Within HSE12s+SOC, RuPtO4 [Cmmm] (at 4 GPa) (remark: doubtful) is found to have a theoretical band gap of 1.2 eV.